First-principles data

Formula; Space group; System; Method; Remark; Surface energy σ [J/m²]
ordered TiGe0.5Si1.5 (001); P2/c; slab thickness = 8.6 Å; PBE; doubtful: it includes the strain energy of another functional's geometry; 1.73
MoW2 (100); C2/m; slab thickness = 19.1 Å; LDA; doubtful: it includes the strain energy of another functional's geometry; 4.02
CuO; P42/mmc; (101) surface, 5.1 Å film; SevenNet-0 (machine-learned potential); -; 0.52
ordered Hf0.2Zr0.8O2 (100); I4/m; slab thickness = 8.0 Å; PBEsol; -; 2.48
zinc-blende AlAs; F-43m; (110) surface, 12.2 Å film; PBE+D4; doubtful: it includes the strain energy of another functional's geometry; 0.94
ordered In0.4Ga0.6As (11-20); R3m; slab thickness = 8.2 Å; r2SCAN+D3(BJ); doubtful: it includes the strain energy of another functional's geometry; 0.72
CrNbGe (10-10); P-62m; slab thickness = 11.6 Å; revPBE; doubtful: it includes the strain energy of another functional's geometry; 2.27
CsCl-type SiCo; Pm-3m; (110) surface, 17.7 Å film; WC; doubtful: it includes the strain energy of another functional's geometry; 1.16
PdPtSbBi (11-20); P3m1; slab thickness = 6.3 Å; PBEsol; -; 0.89
SiCO4 (010); Cc; slab thickness = 3.9 Å; PBE; -; 0.43
WSiO4 (110); I41md; slab thickness = 8.7 Å; RPBE; doubtful: it includes the strain energy of another functional's geometry; -0.05
ZnBeS2 (11-20); R3m; slab thickness = 9.0 Å; PBEsol; -; 0.52
Cu2ScPS2 (100); I4/mmm; slab thickness = 5.5 Å; PET-OMat-S (machine-learned potential); -; 0.56
NiCoGeSi (100); P21; slab thickness = 9.1 Å; PBE; -; 0.86
perovskite NaSbO3; Pnma; (100) surface, 5.5 Å film; PBEsol; -; 1.01
ordered Al0.5Ga0.5P0.5As0.5 (010); Pmc21; slab thickness = 20.4 Å; PBEsol+D3; doubtful: it includes the strain energy of another functional's geometry; 0.79